Calculated properties

Crystal  Case  Functional  Remark  Segregation energy from the sixth atomic layer to the top atomic layer, with that site's Cl gone to the gas as ½ Cl2 (negative if favourable) [eV]
Ge(110):Cl  neutral Al atom on Ge's site, 1.36 nm² slab cell  HSE06-D3(BJ)//r2SCAN+rVV10  r2SCAN+rVV10 missed its lab check; includes a rearrangement of the surface; includes the strain of a crowded layer  0.95